We ran r2SCAN+rVV10 on Sc,W-codoped polar orthorhombic HfO₂ (Pca2₁) with 12.5% Sc and 6.25% W on the cation sites (σ = 0, Hf₂₆Sc₄W₂O₆₄ SQS (one configuration), monodomain, direction 1 = longest axis, direction 3 = +P defined from the fluorite structure) (remark: not checked against measurements) and found that its C11 is 350 GPa, its C22 is 386 GPa, its C33 is 387 GPa, its C23 is 122 GPa, its C13 is 96 GPa and its C12 is 128 GPa.
When Sc,V-codoped polar orthorhombic HfO₂ (Pca2₁) with 9.38% Sc and 9.38% V on the cation sites (σ = 0, Hf₂₆Sc₃V₃O₆₄ SQS (one configuration), monodomain, direction 1 = longest axis, direction 3 = +P defined from the fluorite structure) is calculated with LDA (remark: not checked against measurements), the C11 is 318 GPa, the C22 is 352 GPa, the C33 is 360 GPa, the C23 is 116 GPa, the C13 is 88 GPa and the C12 is 107 GPa.